Computed values

Crystal, Case, Method, Remark, Result
"single Al atom on bicrystalline freestanding monolayer h-BN, 21.8° tilt boundary, 5-7 ring structure with B-B bonds", "initial adsorption site, atom arriving from below", r2SCAN+rVV10, this method missed its lab check, height above the sheet's mid-plane -1.95 Å
BiCl3 on clean Cu(111), "coverage 1.14 per nm², reacted: split into Bi (on Cu) and 3 × Cl (on Cu), 3 Bi-Cl bonds opened", rev-vdW-DF2, the same calculation in r2SCAN+rVV10 missed its lab check; other products may be lower, reactive adsorption energy from the gas (negative if exothermic) -3.12 eV
abstraction reaction TiCl4 + SiCl3 → TiCl3 + SiCl4 in the gas phase, -, ωB97M-V//ωB97X-D3(BJ), this method missed its lab check on activation energies, "activation enthalpy at 298 K (from separated reactants, doublet path) -6.3 kJ/mol"
one added water molecule (whole or as two hydroxyls) in amorphous In-Ga-Zn oxide (In:Ga:Zn = 4:2:3), "at a site beside a void where it rests at charge 0 as two hydroxyls, with O bonded to Zn at 1.93 Å, Ga at 1.96 Å, and O bonded to Ga at 1.92 Å, Zn at 1.97 Å, In at 2.44 Å", HSE06 (relaxed in HSE06), "a learned potential made the glass; not checked against measurements, and a related check on crystals missed; one site in one model", energy as two hydroxyls less that as the whole molecule -0.84 eV